Calculated properties

Na3TeF (Pm-3m, #221)
functional: PBEsol
total (electronic + ionic) dielectric constant: 10.6

Sr3GeO5 (P-43m, #215)
functional: PBEsol
total (electronic + ionic) dielectric constant: 11.0

Cs2HfF6 (P-3m1, #164), at the lattice parameters of Fr2HfF6
functional: r²SCAN
total (electronic + ionic) dielectric constant: 9.0

BaMgPH (P63mc, #186), -1% equibiaxial strain in (0001)
functional: r²SCAN
total (electronic + ionic) dielectric constant: 11.9

B1 AlN, -3.6% equibiaxial strain in (001)
functional: r²SCAN
total (electronic + ionic) dielectric constant: 20.9
observed: unstrained AlN (wurtzite, P63mc): static permittivity = 8.8

LiAgAl2Te4 (I-4, #82)
functional: r²SCAN
total (electronic + ionic) dielectric constant: 8.5

KSrRhH6 (F-43m, #216), +1% equibiaxial strain in (110)
functional: PBEsol
total (electronic + ionic) dielectric constant: 8.7

CsTiO6I (P312, #149)
functional: r²SCAN+D3(BJ)
total (electronic + ionic) dielectric constant: 9.3

Mg2ZnCdSe4 (Cm), +2% biaxial strain in the (010) plane
functional: r²SCAN
total (electronic + ionic) dielectric constant: 8.4

MgInAlTe4 (I-4, #82), uniaxial strain ∥ [100]: -1%
functional: PBEsol
total (electronic + ionic) dielectric constant: 11.2

RbO2Cl (Cmcm, #63)
functional: PBEsol
total (electronic + ionic) dielectric constant: 6.7

Li3SbS4 (P-43m, #215), (001)-plane biaxial strain: +1%, cell clamped out of plane
functional: r²SCAN
total (electronic + ionic) dielectric constant: 6.7

Mg2Cd2Se3Te (Pm, #6)
functional: r²SCAN
total (electronic + ionic) dielectric constant: 8.4

K3H2F (P-3m1)
functional: PBEsol
total (electronic + ionic) dielectric constant: 7.0

RbN3 (R-3m)
functional: PBEsol
total (electronic + ionic) dielectric constant: 4.5

scheelite SrWO4, uniaxial strain ∥ [110]: -0.75%
functional: PBEsol
total (electronic + ionic) dielectric constant: 9.4
observed: unstrained SrWO4 (scheelite, I41/a): static permittivity = 8.1 (ceramic, microwave frequency)

SrH2PbO2BrCl (Cm, #8)
functional: r²SCAN
total (electronic + ionic) dielectric constant: 12.4

CrVO4-type GaPO4
functional: r²SCAN+D3(BJ)
total (electronic + ionic) dielectric constant: 9.5
observed: GaPO4 (α, P3121): static permittivity = 6.1 (single crystal, along a, 298 K)

KLi4NBr2 (R-3m)
functional: r²SCAN
total (electronic + ionic) dielectric constant: 9.8

Na2YBiTe4 (P2/m, #10), -1% equibiaxial strain in (100)
functional: r²SCAN
total (electronic + ionic) dielectric constant: 23.5

Hf2SnGeO8 (Cmm2)
functional: PBEsol
total (electronic + ionic) dielectric constant: 22.9

LiPbF3 (R3m, #160)
functional: PBEsol
total (electronic + ionic) dielectric constant: 47.7

NaLiCdO2 (P3m1, #156), -3% equibiaxial strain in (11-20)
functional: PBEsol
remark: doubtful
total (electronic + ionic) dielectric constant: 10.5

BiGaF6 (R-3, #148), at the lattice parameters of BiInF6
functional: PBEsol
remark: doubtful: a control may not isolate what it is meant to, or may not be quite as described
total (electronic + ionic) dielectric constant: 9.7